DFT results

r2SCAN gives GeSi5 [I-4m2, No. 119] a theoretical band-gap energy of 0.75 eV. PBEsol gives AsGa2Sb [Cm, No. 8] (+1.5% axial strain in the [100] direction) a theoretical band-gap energy of 0.00 eV. Experiment gives unstrained GaAs0.5Sb0.5 (alloy, F-43m) a band gap of 0.81 eV. HSE06+D3(BJ) predicts that Nb3S5Se [P3m1] has a theoretical band-gap energy of 0.00 eV. HSE06 gives In2Al2NP3 [Pmm2] (-1.5% uniaxial strain along [010]) a theoretical band-gap energy of 0.81 eV. HSE06 gives Al2BP3 [P3m1, No. 156] (at 3 GPa) a theoretical band-gap energy of 1.72 eV. LDA predicts that CuPdZn4 [C2/m, No. 12] has a theoretical band-gap energy of 0.00 eV. r2SCAN gives Cl2H4MgO2 [C2/m, No. 12] a theoretical band-gap energy of 6.13 eV. PBEsol gives BaAuO2 [C2/m] a theoretical band-gap energy of 1.15 eV.